DFT (r2SCAN) run on cubic TiN (space group No. 225), under [110] uniaxial tensile stress (remark: past the first instability in r2SCAN) finished: ε_trans along [001] at ε_axial = +30% = -5.5 %, ε_trans along [001] at ε_axial = +32.5% = -5.9 %, ε_trans along [001] at ε_axial = +35% = -6.2 %, ε_trans along [001] at ε_axial = +37.5% = -6.5 %, ε_trans along [001] at ε_axial = +40% = -6.8 %, ε_trans along [001] at ε_axial = +42.5% = -7.1 %
transition-state theory on ωB97M-V//r²SCAN+rVV10 run on a-Si₃N₄ slab terminated by NH₂ (4.3 nm⁻²) and NH (4.3 nm⁻²), reaction [C5H7O2]* + Mo(NtBu)2(NMe2)2 → NMe2* + [C5H7O2]Mo(NtBu)2(NMe2) (Mo(NtBu)2(NMe2)2 = bis(tert-butylimido)bis(dimethylamido)molybdenum) at a full inhibitor layer of acetylacetone (enol) (bound by Hacac + NH2* → C5H7O2* + NH3; 3.4 per nm²), less one molecule per cell,, surface cell area 1.16 nm², p = 10 Pa (remark: not checked against measurements; crowded by its periodic images; from a constrained structure, not a true saddle; its edge-sharing tetrahedra may be unusually reactive; one patch of a glass that a learned potential made; the final products' energy is unknown; the slab has a lower form; with estimated vibrations) finished: log₁₀ of the net reaction rate per surface site (s⁻¹) at 150 °C, side reactions ignored = -47.4, log₁₀ of the net reaction rate per surface site (s⁻¹) at 250 °C, side reactions ignored = -39.3, log₁₀ of the net reaction rate per surface site (s⁻¹) at 350 °C, side reactions ignored = -33.8
RPBE//rev-vdW-DF2 run on bond scission step CCHCHCHC* → CCHCHCC* + H* on the Al/Ni-terminated (110) facet of NiAl at an initial coverage of 8.5 O* per nm², slab cell with a surface area of 0.94 nm² (remark: the layer rearranges into a higher form than its reference, and a lower one may exist; the surface itself rearranges) finished: activation barrier relative to the adsorbed reactant = 2.79 eV, reverse activation energy relative to the separately adsorbed products = 1.20 eV
HSE06-D3//r²SCAN+rVV10 run on CF adsorbed on α-cristobalite SiO2(101) with 4.9 single silanols per nm², coverage 0.61 per nm², intact (remark: the same calculation in r2SCAN+rVV10 missed its lab check; at best metastable, as a reacted form is lower in r2SCAN+rVV10) finished: adsorption energy (negative if bound) = -0.33 eV
DFT (LDA) run on wurtzite AlN with Mg on 16.7% of the cation sites and Ta on 8.33% of the cation sites, (0001) film at +2% biaxial strain, one quasi-random Al36Mg8Ta4N48 cell, single domain (remark: not checked against measurements) finished: piezoelectric coefficient e33 = 2.64 C/m², piezoelectric coefficient e31 = -0.55 C/m², piezoelectric coefficient e15 = -0.19 C/m², e31,f = -2.04 C/m²
HSE06 (partly with r²SCAN force constants) + T-matrix and Boltzmann transport run on InN, Sn atom occupying an In lattice site (SnIn), defects of charge +1 at 1 × 10²⁰ cm⁻³, no scattering by free electrons or holes (remark: the same calculation in r2SCAN missed its lab check on dopants that give free carriers; the defect's scattering is probably a little low) finished: 300 K lattice thermal conductivity k⊥c = 106 W/m·K, phonon thermal conductivity parallel to the c-axis at T = 300 K = 112 W/m·K
r²SCAN+rVV10 with PBEsol's Born charges and ε∞ run on magnesium-doped TiO₂ anatase with interstitial hydrogen (1 Mg in place of Ti and 2 H_int in 16 formula units), space group P1, lowest-energy configuration sampled, fully relaxed at zero pressure, a ≤ b in the parent anatase frame, single domain, strain held fixed, 0 K (remark: this method missed its lab check) finished: Tr(ε_static)/3 = 46.4, static εr (E ∥ a) = 55.5, static dielectric tensor component εbb = 59.2, static permittivity εc = 24.7
r²SCAN-D4/SMD//B3LYP-D4 run on aqueous Si-Ge scission with F⁻ as the etching species (SiH₂(OH)-GeH₃ cluster for SiGe), 3 added explicit waters, c(etchant) = 1 mol/L, along the associative path (remark: this method missed its lab check; no saddle was found, so a constrained structure stands in for it) finished: Gibbs free energy of the first transition state (Si-F bond formation) relative to the separated reactants at 25 °C = 43.8 kJ/mol
DFT (r2SCAN) run on Ga segregated at the Σ9 (221)[11̄0] symmetric tilt grain boundary in fcc Al, Al-site substitution, d = 2.5 Å from the GB plane, GB area per solute 0.96 nm² (remark: this method missed its lab check) finished: ΔE_seg (bulk Al substitutional reference, negative = exothermic segregation) = -0.10 eV
PW6B95-D3(BJ)//ωB97X-D3(BJ) run on gas-phase abstraction Ir(MeCp)(chd) + CH3 → Ir(cyclo[C(CH2)CHCHCHCH])(chd) + CH4, chd: 1,3-cyclohexadiene (remark: the same calculation in ωB97M-V missed its lab check on transition metals' reaction enthalpies) finished: heat of reaction ΔH at 298 K = -60.9 kJ/mol
HSE06 on r²SCAN geometries run on a-In–Ga–Zn–O with cation ratio In:Ga:Zn = 5:1:3, Ga atom (bonded to 4 O at 1.84 to 1.90 Å), non-defective cell, melt-quench realization 4 (remark: such values missed their lab check; a learned potential made the glass) finished: gallium-71 quadrupolar coupling C_Q = -8.7 MHz
LAK on r²SCAN geometries run on amorphous In-Ga-O with In:Ga = 3:1, H on metal at an O vacancy holding one H (charge -1; with two electrons trapped on metals) (remark: such values missed their lab check, which had only other elements; a learned potential made the glass; most sites may ionize in a larger cell; some sites include a lasting rearrangement of the glass; most sites are probably less stable than at charge +1) finished: mean magnitude of the ²H quadrupolar coupling constant C_Q over 9 sites = 0.074 MHz, ²H quadrupole coupling e²qQ/h (C_Q), smallest magnitude among 9 sites = 0.055 MHz, maximum magnitude of the ²H quadrupolar coupling constant C_Q over 9 sites = 0.099 MHz, 1σ spread in the magnitude of C_Q(²H) across 9 sites = 0.015 MHz
r²SCAN+rVV10 run on clean (110) surface of tungsten, reaction Hf(MeCp)2Me2 → Hf(MeCp)Me2* + MeCp* (Hf(MeCp)2Me2 = dimethylbis(methylcyclopentadienyl)hafnium), in-plane cell area 1.13 nm² (remark: not checked against measurements; other bonds change too) finished: final-state energy with products adsorbed, relative to reactants at infinite separation = -2.47 eV
r²SCAN on r²SCAN+rVV10 geometries run on (1̄11)-oriented monoclinic HfO₂ after surface hydroxylation (2.3 × 10¹⁴ terminal and 2.3 × 10¹⁴ bridging OH groups/cm²), N atom (in C10H24MoN3; bonded to C and Mo) of the adsorbed product of the step O-H* + Mo(NtBu)2(NMe2)2 → O-Mo(NtBu)2(NMe2)* + HNMe2, surface coverage 0.76 nm⁻² (remark: the product may have lower forms) finished: ground-state partial charge on N from Bader analysis = -1.09 e, final-state partial charge on N from Bader analysis, including the charge of the core hole = -1.04 e, extra electrons in the adsorbate's Bader volumes with the core hole relative to the ground state (overestimate of charge transfer) = 0.31
optB88-vdW//r²SCAN+rVV10 run on native oxide of Co metal (wurtzite CoO(0001) model, 5.7 bridging OH groups per nm²), HfCl4 adsorbed on a full inhibitor layer of aniline (bound by aniline + OH* → C6H6N* + H2O; 3.6 per nm²), in-plane cell area 1.40 nm² (remark: not checked against measurements; includes a rearrangement of the surface; this method nearly closes the oxide's gap) finished: E_ads of the molecule (negative = bound) = -2.56 eV
ωB97M-V/C-PCM//B3LYP-D4 run on the aqueous cleavage of the Ti-O bond of Ti(OH)3-OTi(OH)3 (a cluster model of TiO2) by HF, 3 further explicit waters, etchant at 1 mol/L, a path on which the metal first binds the new group (remark: this method missed its lab check; includes the metal's uptake of water; the metal may hold too few waters; forms with a further bridge, which can be much lower, were left out) finished: free energy of the pre-reaction complex with respect to the isolated reactants at 25 °C = 30.6 kJ/mol, free energy of intermediate 1 (bond not yet cleaved, new ligand other than water bound to the metal) at 25 °C with respect to the separated reactants = -26.7 kJ/mol, free energy of the second transition state (3 hydrogen transfers) with respect to the isolated reactants at 25 °C = 32.7 kJ/mol, ΔG of the second intermediate vs. separated reactants (bond intact, new ligand other than H2O on the metal, 25 °C) = 10.4 kJ/mol, TS3 free energy vs. free reactants (Ti-O bond rupture, 25 °C) = 16.3 kJ/mol, ΔG(separated reactants → product complex) at 25 °C = 6.4 kJ/mol